Calculated properties

Q: What does LDA give for C3H12GaN in R3m?
A: The theoretical E_gap is 5.09 eV.

Task: estimate the r²SCAN result for SrCaMg2Zn2Ge4 in C222 (+2% uniaxial strain along [001], other dimensions held) (remark: doubtful).
Answer: density of electronic states g(E) within roughly 0.2 eV on either side of the Fermi level 0.235 states/eV per atom

Q: What does r²SCAN+D3(BJ) give for TlGaSeTe in P-6m2 (-1.5% biaxial strain in the (0001) plane)?
A: The lattice parameter a is 4.008 Å, the lattice parameter c is 17.09 Å, the mass per unit volume is 6.712 g/cc, the nearest-neighbor distance averaged over all atoms is 2.656 Å, the d_min(Ga–first shell) is 2.442 Å and the longest center-to-vertex distance in the Ga coordination polyhedron is 2.536 Å.

Q: What does MACE-MPA-0 (machine-learned potential) give for MgLaZn2In in F222 (F222 order)?
A: The Voigt–Reuss–Hill shear modulus is 33.12 GPa, the Hill Young's modulus EH is 83.42 GPa, the highest Gamma-point phonon wavenumber of the calculated cell is 236.6 cm^-1, the E − E(I-4m2 ordering) is 9.158 meV per atom, the Voigt-Reuss-Hill Poisson ratio ν_VRH is 0.260 and the polycrystalline longitudinal sound velocity is 4.150 km/s.

Task: estimate the rMS-RPBEl result for ordered Pd2In0.5Ga2.5 in Cm.
Answer: theoretical E_gap 0.00 eV

Q: What does r²SCAN give for Mg4HgPbSe4Te2 in Cm (-3% biaxial strain in the (010) plane)?
A: The theoretical direct band gap is 1.768 eV.

Q: What does r²SCAN give for Ti3Ni2Cu in P-3m1?
A: The density of electronic states g(E) within roughly 0.2 eV on either side of the Fermi level is 1.179 states/eV per atom.

Task: estimate the BLYP result for Zr2Fe2Ir4CoNi3Ga4 in Fmm2.
Answer: magnetic moment per atom 0.36 μB per atom

Task: estimate the PBEsol+DMFT result for Ca3Mn2CoRu3As6 in F222.
Answer: theoretical E_gap 0.00 eV

Task: estimate the HSE06 result for CdZn7O8 in P3m1 (-2% biaxial strain in the (11-20) plane).
Answer: out-of-plane strain normal to (11-20) 2.307 %

Task: estimate the PBEsol result for MgPb3Se2Te2 in Cmm2 (remark: doubtful).
Answer: me* 0.12 mₑ

Task: estimate the r²SCANh result for ordered Cd0.4Hg0.6Se0.4Te0.2S0.4 in Pm (at 1.5 GPa) (remark: doubtful).
Answer: theoretical E_gap 0.23 eV

Q: What does mTASK give for Cs2SnCl2At2 in I4/mmm (at 2 GPa)?
A: The theoretical direct band gap is 2.204 eV.

Task: estimate the PET-OMat-S (machine-learned potential) result for Cd4SnSe5 in R-3m.
Answer: ΔHf -0.47 eV per atom

Q: What does DD-RSH-CAM give for Na2AgTlF6 in R3 (at 7.5 GPa)?
A: The theoretical direct band gap is 5.601 eV.

Q: What does MS-PBEl give for Pd4NiCuSn2 in Pmmm (+3% shear strain between [010] and [001])?
A: The density of electronic states g(E) within roughly 0.2 eV on either side of the Fermi level is 0.386 states/eV per atom.

Task: estimate the SCAN+rVV10 result for Au5GaP in P4/mmm.
Answer: cell volume per atom 17.2 Å³ per atom

Task: estimate the r²SCAN result for Sc3Te4 in I-43d (on the lattice of Np3Te4).
Answer: density of electronic states g(E) within roughly 0.4 eV on either side of the Fermi level 1.157 states/eV per atom

Task: estimate the GAM result for CaCdCu4O6 in Pmm2.
Answer: density of electronic states g(E) within roughly 0.4 eV on either side of the Fermi level 0.311 states/eV per atom

Task: estimate the HSE06 result for CaPAsO6 in P312 (on the lattice of CaSbAsO6).
Answer: theoretical direct band gap 4.266 eV

Task: estimate the r²SCAN result for GeSiC in Ima2 (at 6 GPa).
Answer: lattice parameter a 2.574 Å, b-axis length 5.153 Å, lattice parameter c 11.72 Å, mass per unit volume 4.818 g/cc, nearest-neighbor distance averaged over all atoms 1.847 Å and d_min(Si–first shell) 1.901 Å

Task: estimate the LDA result for MnPtSe3S in Pm (spins parallel).
Answer: cell volume per atom 18.6 Å³ per atom

Task: estimate the r²SCAN result for V3Pd2Pt in P4/mmm (+0.8% uniaxial strain along [110]).
Answer: density of electronic states g(E) within roughly 0.2 eV on either side of the Fermi level 0.800 states/eV per atom, strain energy per atom 0.472 meV per atom and uniaxial stress (tension positive) 1.336 GPa

Q: What does r²SCAN give for NbW2Pt2Al4 in C222 (at 8 GPa)?
A: The cell volume per atom is 15.0 Å³ per atom.

Task: estimate the r²SCAN+D3(BJ)-ATM result for C9H6FNO3Se in P-1 (on the lattice of C9H6FNO3S).
Answer: theoretical E_gap 3.18 eV

Q: What does r²SCAN give for MoPt2Cd in P4/mmm?
A: The theoretical E_gap is 0.00 eV.

Task: estimate the r²SCAN result for Ca3Ni8Sn in R3m (at 5 GPa).
Answer: density of electronic states g(E) within roughly 0.4 eV on either side of the Fermi level 0.746 states/eV per atom

Q: What does HSE06 give for CsKVF2Br4 in I-4m2?
A: The cell volume per atom is 32.0 Å³ per atom.

Task: estimate the PBEsol result for Fe3Pt4Ga in Pmmm.
Answer: ΔHf -0.30 eV per atom

Task: estimate the PET-OMat-S (machine-learned potential) result for MnPd2Al4 in R-3m.
Answer: minimum optical phonon frequency ω_min at the Γ point (imaginary modes negative) 88.20 cm^-1

Q: What does B3LYP give for ordered Si0.5Sn0.5 in P6_3mc?
A: The theoretical direct band gap is 1.345 eV.

Q: What does r²SCAN+rVV10 give for Ca2Ir4ZnGe3 in P-4m2?
A: The theoretical E_gap is 0.00 eV.